DFT results

PBE gives B1 NaI (-1% biaxial strain in the (111) plane) a CBM effective mass of 0.28 m_e.